Computed values

Q: What does HSE06 give for W on Ga's site in wurtzite GaN (space group P63mc) (charge +1, spin 1, about C3v symmetry, nucleus: Ga with 4 N at 1.93 to 1.98 Å, 3.24 Å from the atom with the most spin, mean of 6 alike)?
A: The ⁶⁹Ga quadrupole coupling constant is 13.7 MHz, the η_Q is 0.45, the integrated spin magnetization in the atom's Voronoi volume is 0.014 electrons, the atomic s spin population ρ_s (PAW sphere) is 0.006 electrons, the l = 1 component of the spin population in the atom's PAW sphere is 0.009 electrons and the N_d↑ − N_d↓ in the atom's PAW sphere is 0.001 electrons.